crystal  symmetry  case  theory  result
monoclinic CoO6P2  C2/c  -  r2SCAN+U  V_zz at the Co nucleus -9.43 ×10²¹ V/m²; cobalt electric field gradient (EFG) asymmetry parameter 0.35; absolute value of eQV_zz/h at the cobalt nucleus 95.8 MHz; highest pure quadrupole resonance frequency of cobalt 20.3 MHz; V_zz at the P nucleus -7.55 ×10²¹ V/m²; phosphorus electric field gradient (EFG) asymmetry parameter 0.28
La2SbN  P4/nmm  121Sb Mössbauer spectrum  r2SCAN+rVV10  Sb isomer shift relative to InSb 1.23 mm/s; Sb Mössbauer quadrupole coupling constant e²qQ 0.33 mm/s; V_zz at the Sb nucleus -0.75 ×10²¹ V/m²; antimony electric field gradient (EFG) asymmetry parameter 0.00